DFT results

We ran r2SCAN+rVV10 on a free-standing (001) film of 6 cation layers cut from monoclinic (P21/c) HfO2 (at -1.5% biaxial strain, bare) (remark: the same calculation in HSE06 missed its lab check; the k-mesh can miss a band edge) and found that its ionisation energy (from the bulk band edge, mean of both faces) is 7.91 eV.

We ran one-shot HSE06 on r2SCAN+rVV10 orbitals and geometries on a freestanding (112)-oriented tetragonal Hf₀.₅Zr₀.₅O₂ (P42/nmc) thin film with a thickness of 8 cation layers (hkl relative to a 3.6 Å × 3.6 Å × 5.2 Å cell, alternating Hf and Zr cation planes, each surface covered with 3 NH₃ per 37 Å² cell) (remark: this method missed its lab check; it may have no barrier to the lower form; some molecules are loosely bound and turn easily; sensitive to the arrangement of H; only metastable; the k-mesh can miss a band edge) and found that its ionisation energy (from the bulk band edge, mean of both faces) is 5.87 eV.

We ran r2SCAN+rVV10 on an unsupported 8-cation-layer ZrO₂ (110) slab cleaved from the monoclinic P21/c phase (uncapped, biaxial strain: -3%) (remark: not checked against measurements; the k-mesh can miss a band edge) and found that its ionisation energy (mean of both faces) is 5.90 eV, its electron affinity (mean of both faces) is 1.84 eV and its calculated band gap (counting any surface states) is 4.07 eV.